Formula  Case  Functional  Remark  Result
RuAl(110) (clean surface)  surface Al atom (bonded to 6 Ru and 2 Al, and to Ta of the adsorbate; 0.3 Å below the adsorbate-free surface's top heavy atom) beside intact adsorbed TaCl5, coverage 1.00 per nm²  PBEsol ΔSCF on r²SCAN+rVV10 geometries  its lab check passed, but had no case like this; at best metastable, as a reacted form is lower  core-level Al 2p3/2 binding-energy shift (relative to the substrate's own line) -0.26 eV
Al2O3 (amorphous, 7.2 surface OH per nm²)  surface Al atom (bonded to 4 O, and to C of the adsorbate; 1.5 Å below the adsorbate-free surface's top heavy atom) beside reacted ZnEt2 (split into C2H5Zn (on O) and C2H5 (on Al)), coverage 0.45 per nm²  r²SCAN ΔSCF on r²SCAN+rVV10 geometries  its lab check passed, but had no case like this; one small patch, and a learned potential made the glass; the surface is metastable, as it has a lower form; other products may be lower  core-level Al 2p3/2 binding-energy shift (relative to the substrate's own line) -0.31 eV; initial-state part of the Al 2p3/2 shift (relative to the substrate's own line) -0.33 eV; final-state (screening) part of the Al 2p3/2 shift (relative to the substrate's own line) 0.02 eV
AlN(10-10) (clean surface)  surface Al atom (bonded to 3 N, and to N of the adsorbate; level with the adsorbate-free surface's top heavy atom; one of 2 alike) beside intact adsorbed SiMe2(NMe2)2, coverage 1.08 per nm²  r²SCAN ΔSCF on r²SCAN+rVV10 geometries  its lab check passed, but had no case like this; at best metastable, as a reacted form is lower  core-level Al 2p3/2 binding-energy shift (relative to the substrate's own line) 0.46 eV; initial-state part of the Al 2p3/2 shift (relative to the substrate's own line) 0.38 eV; final-state (screening) part of the Al 2p3/2 shift (relative to the substrate's own line) 0.08 eV
NiAl(110) (clean surface)  surface Al atom (bonded to 6 Ni and 4 Al, and to O of the adsorbate; 0.1 Å above the adsorbate-free surface's top heavy atom) beside intact adsorbed H2O, coverage 1.08 per nm²  RPBE ΔSCF on r²SCAN+rVV10 geometries  its lab check passed, but had no case like this  core-level Al 2p3/2 binding-energy shift (relative to the substrate's own line) 0.42 eV
OH-terminated α-cristobalite SiO2(101) bearing 4.9 single Si–OH groups per square nanometer  Al atom (in AlClHO; bonded to O and Cl, and to 2 O of the surface) of the adsorbed product of the step O-AlCl2* + H2O → O-AlCl(OH)* + HCl (earlier: AlCl3 monomer binds at O-H and loses Cl as HCl), coverage 0.61 per nm²  HSE06 ΔSCF on r²SCAN+rVV10 geometries  not checked against measurements; the product may have lower forms  core-level Al 2p3/2 binding-energy shift (relative to Al bonded to 3 Cl in gaseous AlCl3) -1.93 eV